Simulation summary

[DFT-PBE] BaAu₂ (#191): crystal density = 10.10 g/cc, atomisation energy per atom = 3.42 eV atom⁻¹, D(E_F) = 0.32 per eV per atom